Simulation summary

Calculations on HfO2:Y (Pca2₁, 6.25% cation-site substitution, 1.56% of O sites vacant for charge balance) ((111) film at +1% biaxial strain, one quasi-random Hf30Y2O63 cell, uniform polarization reversal with oxygen crossing the cation planes, through Pbcm) with DFT-r2SCAN (remark: not checked against measurements) yield an activation barrier for ferroelectric switching of 180.8 meV per formula unit, an energy of the polarization-reversed state with respect to the starting state, for a fixed dopant arrangement of 0.3 meV per formula unit and a Ps = ΔP/2 along the c axis of 69.8 μC cm⁻².